Computed values

Crystal, System, Method, Remark, XPS chemical shift ΔEb of the Ga 2p level relative to its mean in the defect-free film [eV]
a-InGaO (In:Ga = 1:5), "Ga atom (neighbours O at 1.81, 1.87 and 1.88 Å; H at 1.62 Å; nearest metal Ga at 3.09 Å; 1.62 Å from the defect) at an O vacancy holding two H (charge +2; as one H on metal and a hydroxyl; the missing O was bonded to 1 In and 2 Ga; nearest metals Ga at 1.8 Å, Ga at 1.9 Å, In at 2.5 Å, Ga at 3.2 Å and Ga at 3.6 Å)", r2SCAN ΔSCF, "not checked against measurements; a learned potential made the glass; without the cell's charged background, about 0.2 eV higher per unit of positive charge", 0.56